Simulation summary

Sc5Co (C2/m), (100) facet, 20.3 Å film by WC (remark: doubtful: it includes the strain energy of another functional's geometry) => surface energy 1.33 J/m2
Y4Au3Zn (P4/mmm), (110) facet, 12.6 Å film by r2SCAN+SOC (remark: doubtful: it includes the strain energy of another functional's geometry) => surface energy 1.11 J/m2
Cd2SeS (P3m1) by DFT (PBEsol) => hole mass (harmonic mean over directions) 0.221 m_e
CuGe2P3 (Cc), neutral P vacancy (site 1 of 3), 36-atom cell, from the pure elements by DFT (r2SCAN) => defect formation energy 1.51 eV
LiInF3, (001) film, about 13 Å thick (on the ordered crystal's own axes), with Al for the outermost In by DFT (r2SCAN) => density of states within about 0.2 eV of the Fermi level 0.361 states/eV per atom
Ti2RuNiSb2 (I-42d), (110) facet, 4.2 Å film by HISS => ionization energy 4.49 eV
Fe3Te4 (R-3), S atom occupying a Te lattice site (3-fold site), 1 in 16 by PBEsol+DMFT => largest lasting moment of a d shell in the paramagnet 1.618 μB, largest instantaneous moment of a d shell 2.291 μB
Cd3Zn2HgO6 (C2/m) by PBEsol+D3 => energy of formation -1.17 eV/atom